First-principles data

With HISS, we obtain for the (11-20) surface of Sn2GeSe3 (P3m1) (8.2 Å film) (remark: doubtful: it includes the strain energy of another functional's geometry) a surface formation energy of 0.12 J m-2.
Calculations on a BaHfSe3(001) slab (Cmcm, #63) (13.0 Å film) with DFT-LDA (remark: doubtful: it includes the strain energy of another functional's geometry) yield a surface formation energy of 0.50 J m-2.